[SG4] Ti4Au4Al3In [Imm2] (remark: doubtful: the average over energy may be far from the value at the Fermi level itself, and can even change the other way): DOS within ~0.4 eV of EF = 0.853 states/eV per atom
[DFT-r2SCAN] 2H-tantalum disulphide [P63/mmc]: DOS within ~0.4 eV of EF = 0.612 states/eV per atom
[HISS] SnPt3Se8 [P-3m1], Nb substituting for Pt (Nb_Pt) (site 1 of 2), site fraction 1/9: DOS within ~0.4 eV of EF = 0.108 states/eV per atom
[DFT-HSE06] Sc3AlO [Pmmm]: DOS within ~0.4 eV of EF = 0.408 states/eV per atom, Hill-averaged shear modulus GH = 43.21 GPa, modulus of elasticity (Hill average) = 113.0 GPa, νH = 0.308, polycrystalline longitudinal sound velocity = 6.728 km s⁻¹, transverse sound velocity vt of the polycrystalline aggregate = 3.543 km s⁻¹
[DFT-HSE06] moncheite (platinum ditelluride): DOS within ~0.4 eV of EF = 0.303 states/eV per atom
[DFT-PBEsol] MoRh2 [Cmcm], neutral Rh-site vacancy (V_Rh) (next to 4 Mo and 8 Rh), supercell of 36 atoms: DOS within ~0.4 eV of EF = 0.807 states/eV per atom
[WC] Ag4TeSe2S3 [C2/m]: DOS within ~0.4 eV of EF = 0.460 states/eV per atom
[DFT-PBEsol] Ti3FeAl3Si2 [P31m], neutral Si vacancy, 27-atom cell: DOS within ~0.4 eV of EF = 0.803 states/eV per atom
[DFT-r2SCAN] ScPdGa4 [P21/m], Zn substituting for Ga (Zn_Ga) (5-fold site), site fraction 1/16: DOS within ~0.4 eV of EF = 0.282 states/eV per atom
[DFT-r2SCAN] Pt7Cu4 [P-1]: DOS within ~0.4 eV of EF = 0.851 states/eV per atom
[DFT-HSE06] HfZr2Ti3Sn3 [Amm2]: DOS within ~0.4 eV of EF = 0.487 states/eV per atom
[DFT-PBEsol] AuCuSn2 [R-3], Co substituting for Cu (Co_Cu) (next to 1 Au, 1 Cu and 6 Sn), site fraction 1/6: DOS within ~0.4 eV of EF = 0.383 states/eV per atom
[DFT-HSE06] MnFe2Pt2Ni5 [P4mm]: DOS within ~0.4 eV of EF = 0.375 states/eV per atom, spin polarisation of the electronic states near the Fermi level = -41.06 %, largest atomic spin magnetic moment = 3.894 μB
[DFT-r2SCAN] SrAuSbSe3 [P21/m], neutral Au-site vacancy (V_Au), supercell of 24 atoms: DOS within ~0.4 eV of EF = 0.095 states/eV per atom
[DFT-r2SCAN] CuAl2O4 [Fd-3m], Ir substituting for Al, 6.25% Ir (remark: doubtful: the cells may differ in a second way, such as a distortion that only some of them made, so their differences needn't come from the stated change): DOS within ~0.4 eV of EF = 0.347 states/eV per atom
[DFT-PBEsol] Zr2Ir6B [P4/mmm], W substituting for Zr (W_Zr), site fraction 1/8: DOS within ~0.4 eV of EF = 0.400 states/eV per atom